{"formula": "YPdGa2", "sg": "Cmcm", "xc": "DFT-HSE06", "N(E) within ~0.2 eV of E_F [states/eV per atom]": 0.332}
{"formula": "Sc2In3AlN6", "sg": "P31m", "xc": "MACE-MPA-0 (machine-learned potential)", "bulk modulus B [GPa]": 122}
{"formula": "CoLaSr (100) surface", "sg": "Cmcm, no. 63", "case": "7.8 Å slab", "xc": "DFT-PBEsol", "average nearest-neighbor distance [angstrom]": 2.747, "vertical distance between the film's topmost and bottommost nuclei [angstrom]": 7.390, "shortest interatomic distance [angstrom]": 2.129}
{"formula": "Ca2Sr5", "sg": "C2/m, no. 12", "case": "lanthanum substituting for calcium, sublattice concentration 1/8", "xc": "r2SCAN+D3(BJ)-ATM", "N(E) within ~0.4 eV of E_F [states/eV per atom]": 1.262}
{"formula": "HfRe3S4Te4", "sg": "R3m, no. 160", "case": "neutral sulfur vacancy defect (next to 1 Hf and 2 Re), 24-atom cell, chemical potentials of the pure elements", "xc": "DFT-HSE06", "remark": "doubtful: it includes the strain energy of another functional's geometry", "formation enthalpy [eV]": 3.76}
{"formula": "CaTl3", "sg": "Pm-3m, no. 221", "case": "neutral thallium vacancy defect, 32-site supercell, μ_Ca at the Ca-rich limit", "xc": "DFT-r2SCAN", "remark": "doubtful", "formation enthalpy [eV]": 0.32}
{"formula": "Br2Cl4K2Mn (101) surface", "sg": "I4/mmm, no. 139", "case": "11.3 Å slab", "xc": "r2SCAN+rVV10", "electron affinity (EA) [eV]": 5.68}
{"formula": "tungsten diphosphide (WP2)", "sg": "C2/m, no. 12", "case": "vanadium substituting for tungsten, 25% V doping", "xc": "PBEsol+SOC", "N(E) within ~0.4 eV of E_F [states/eV per atom]": 0.382}
{"formula": "Ca2Pt3RuSi4", "sg": "P-4m2, no. 115", "case": "neutral platinum on the silicon site (site 2 of 3), simulation box of 30 atoms", "xc": "r2SCAN+SOC", "N(E) within ~0.4 eV of E_F [states/eV per atom]": 0.373}
{"formula": "CrMo2W (110) surface", "sg": "P4/mmm, no. 123", "case": "4.3 Å slab", "xc": "r2SCAN+rVV10", "E_surf [J/m2]": 3.35}
{"formula": "La3Ni2Si3", "sg": "Cmcm, no. 63", "xc": "MACE-MPA-0 (machine-learned potential)", "average volume per atom [Å3/atom]": 22.0}
{"formula": "AlNb2O8V", "sg": "Cm, no. 8", "xc": "evGW0@r2SCAN", "theoretical band gap [eV]": 2.22}
{"formula": "Al2Br6Sn", "sg": "R3, no. 146", "xc": "GW (G0W0@PBEsol)", "theoretical band gap [eV]": 3.80}
{"formula": "Nb3Te", "sg": "Pm-3n", "xc": "mBEEF", "N(E) within ~0.4 eV of E_F [states/eV per atom]": 0.481}
{"formula": "HfTaTe6Zr", "sg": "Cm, no. 8", "xc": "DFT-r2SCAN", "remark": "doubtful: it includes the strain energy of another functional's geometry", "Hf2TaTe6–Zr2TaTe6 mixing energy (C2/m endmembers as reference) [meV/atom]": -0.402}
{"formula": "PtTa8", "sg": "I4/mmm, no. 139", "xc": "EAM (force field)", "bulk modulus B [GPa]": 191}
{"formula": "CrRh3 (111) surface", "sg": "Pm-3m, no. 221", "case": "8.6 Å slab", "xc": "DFT (LDA)", "N(E) within ~0.2 eV of E_F [states/eV per atom]": 1.299, "spin polarization P close to the Fermi level [%]": 22.64, "maximum atom-resolved spin moment [μB]": 2.528}
{"formula": "Au3CaSn3 (010) surface", "sg": "P2_1/m, no. 11", "case": "4.7 Å slab", "xc": "DFT-r2SCAN", "E_surf [J/m2]": 0.58}
{"formula": "GeRh2Zn", "sg": "P4/mmm, no. 123", "case": "iridium substituting for rhodium, sublattice concentration 1/16", "xc": "r2SCAN-L", "N(E) within ~0.4 eV of E_F [states/eV per atom]": 0.415}
{"formula": "V3P", "sg": "I-4", "case": "neutral C interstitial, 32-atom cell", "xc": "vdW-DF2", "N(E) within ~0.4 eV of E_F [states/eV per atom]": 0.860}
{"formula": "ordered Sn0.125Ge0.625Si0.25", "sg": "Amm2, no. 38", "xc": "DFT-HSE06", "theoretical largest spacing between adjacent energy levels near the Fermi level [eV]": 0.268, "theoretical E_gap (HOMO-LUMO) [eV]": 0.268}
{"formula": "ordered In0.625Al0.375As", "sg": "P222, no. 16", "xc": "DFT-HSE06", "theoretical largest spacing between adjacent energy levels near the Fermi level [eV]": 1.220, "theoretical E_gap (HOMO-LUMO) [eV]": 1.220}
{"formula": "Cd3O7Zn4", "sg": "Cm, no. 8", "case": "manganese substituting for zinc (site 3 of 4), sublattice concentration 1/12", "xc": "r2SCAN+rVV10", "substitution energy [eV]": -0.61}
{"formula": "MoIr", "sg": "P4/mmm", "xc": "SCAN+rVV10", "N(E) within ~0.2 eV of E_F [states/eV per atom]": 0.454, "average v_F [10⁵ m/s]": 7.803}